Within harmonic transition-state theory on RPBE//rev-vdW-DF2, the reaction MoOCl4* → MoCl4* + O* on Si-terminated tetragonal MoSi2(112) precovered with 6.5 Cl per nm² (1.24 nm² cell) (remark: the surface itself rearranges; the layer rearranges into a higher form than its reference, and a lower one may exist; an adsorbed state may be short-lived; may include a further rebuilding of the surface; the barrier may be far too high, as the top wasn't joined to the reactant; no saddle, as the path falls straight to the products; may be too fast, as any rise to the separated fragments isn't counted; the reactant is unbound in this method, so this means little) is found to have a decadic logarithm of the forward rate coefficient in s⁻¹ at 200 °C of -10.1, a decadic logarithm of the forward rate coefficient in s⁻¹ at 300 °C of -6.5 and a decadic logarithm of the forward rate coefficient in s⁻¹ at 400 °C of -4.0.